Simulation summary

| compound | case | theory | remark | result |
|---|---|---|---|---|
| isolated slab with 6 metal-atom layers built from bulk non-polar Pbcn HfO₂ in the (001) orientation | orientation given for a 4.9 × 5.7 × 5.2 Å bulk cell, each surface carrying 2 adsorbed H₂O per 28 Å² | HSE06 on r2SCAN+rVV10 geometries | not checked against measurements | energy with respect to the bulk monoclinic (P21/c) phase and isolated H₂O at 0 K 22.4 meV per cation; total energy of the corresponding bulk phase relative to the bulk m-phase (P21/c) 65.5 meV per cation |
| isolated slab with 6 metal-atom layers built from bulk non-polar Pbcn ZrO₂ in the (100) orientation | orientation given for a 5.0 × 5.6 × 5.2 Å bulk cell, each surface carrying 1 adsorbed H₂O per 29 Å² | r2SCAN+rVV10 | not checked against measurements; the Pbcn crystal isn't quite a minimum | energy with respect to the bulk monoclinic (P21/c) phase and isolated H₂O at 0 K 432.6 meV per cation |
| isolated slab with 6 metal-atom layers built from bulk non-polar Pbcn Hf₀.₅Zr₀.₅O₂ in the (010) orientation | 1 H₂O adsorbed on each side of the slab per 26 Å² cell, Hf and Zr on alternating planes, indexed to a 4.9 × 5.7 × 5.2 Å bulk cell | LDA on r2SCAN+rVV10 geometries | not checked against measurements; it may have no barrier to the lower form; only metastable | energy with respect to the bulk monoclinic (P21/c) phase and isolated H₂O at 0 K 335.8 meV per cation |